## corundum (Al2O3), aluminum-site cadmium, charge +1, spin 1, about C3 symmetry, nucleus: Cd with 6 O at 2.04 to 2.15 Å, part of the defect, 2.15 Å from the atom with the most spin
HSE06 results
remark: the isotropic part lacks core polarization
cadmium-111 principal hyperfine constant smallest in magnitude: 471 MHz
principal component of the ¹¹¹Cd A tensor intermediate in absolute value: 471 MHz
¹¹¹Cd principal hyperfine coupling of largest magnitude: 484 MHz